Calculated properties

amorphous InGaZnO4 (a-InGaZnO4), Zn atom (with a share of the trapped electrons; neighbours O at 1.96, 2.02 and 2.05 Å; nearest metal Ga at 2.34 Å; 2.4 Å from the defect) at interstitial H (charge -1; as a hydroxyl; nearest metals Zn at 2.4 Å, Zn at 2.5 Å, Zn at 2.6 Å, In at 2.6 Å and Ga at 2.8 Å) by r²SCAN (remark: a learned potential made the glass; it may ionize in a larger cell; metals trap two of the electrons, and in HSE06 such forms are almost never as stable as charge +1) → change in s-orbital occupation in the atomic sphere relative to the same atom in the defect-free structure 0.06